First-principles data

When Cl-for-Co substitution at the Σ9 (221)[1$\bar{1}$0] symmetric tilt grain boundary in CaF2-structured CoSi$_{2}$ (area per solute atom of 1.27 nm²) is calculated with PBEsol (remark: not checked against measurements), the segregation energy from a substitutional site in bulk CoSi2 (negative if bound) (most stable site) is -0.07 eV.

We ran r2SCAN on P on the Si site at the Si-terminated CoSi$_{2}$(111)/Si-terminated 3C-SiC(111) coincidence interface (most open Si site, solute density 1/1.10 nm⁻², coincidence cell 9:13, twist 13.9°, ε(SiC) = 1.5%, 1.5%) (remark: not checked against measurements; an idealized interface, with no sites tried inside the SiC) and found that its segregation energy from a substitutional site in bulk CoSi2 (negative if bound) is -0.69 eV.